Computed values

## MoTa2W2 in I4mm, +2% uniaxial strain along [100]
r2SCAN meta-GGA results
volume: 17 Å³ per atom

## Al5Mo in P-62m
PBEsol+DMFT results
largest lasting moment of a d shell in the paramagnet: 0.192 μB
largest instantaneous moment of a d shell: 1.728 μB
mass enhancement of the quasiparticles: 1.089

## Ir5Re in Cmmm, +3% biaxial strain in the (001) plane
DFT (PBEsol) results
lowest optical phonon at the zone centre (negative if imaginary): 79.33 cm⁻¹

## F6LiRbZn in P312, -1.5% uniaxial strain along [0001]
r2SCAN meta-GGA results
mean transverse strain: 0.446 %

## AsBiO4 in I4_1/a
DD-r2SCANH results
computed band gap: 5.1 eV

## CaINSr in P6_3mc
r2SCAN meta-GGA results
static dielectric constant: 14

## BaGaInMg2 in I4mm
PET-MAD-S 1.6 (machine-learned potential) results
shear modulus (Hill average): 21.39 GPa
Young's modulus (Hill average): 53.41 GPa
elastic constant C11: 60.09 GPa
elastic constant C12: 18.11 GPa
elastic constant C13: 28.59 GPa
elastic constant C33: 47.88 GPa

## CaSnSe2 in P4/mmm
DFT (PBEsol) results
highest zone-centre vibration of the computed cell: 185.3 cm⁻¹

## InGaB2N4 in I-42m
DFT (PBEsol) results
remark: without LO-TO splitting
highest zone-center phonon frequency: 896 cm⁻¹

## ClGeH3 in Cmc2_1, at 4.5 GPa
rVV10 results
lowest optical phonon at the zone centre (negative if imaginary): 63.50 cm⁻¹

## BaCa3S4 in Cmmm, +1.5% shear strain between [001] and [100]
DFT (PBEsol) results
computed smallest direct gap: 2.011 eV

## WPt2Cu in P4/mmm, +1.5% biaxial strain in the (100) plane, other dimensions held
r2SCAN+SOC results
density of states within about 0.2 eV of the Fermi level: 0.439 states/eV per atom
mean Fermi velocity: 5.442 10⁵ m/s
energy relative to the unstrained cell: 10.97 meV/atom
mean in-plane stress, positive in tension: 7.777 GPa